Calculated properties

## single iron adatom at the B-type step edge, with its triangular microfacet, on palladium (111)
PBEsol results
remark: the adatom is metastable, as it's lower once it enters or rearranges the surface
nearest-neighbour distance to Pd at the foot of the step: 2.39 angstrom
Bader net atomic charge at the bottom of the step: 0.64 e
magnitude of the Hirshfeld-partitioned spin moment at the step foot: 3.51 Bohr magnetons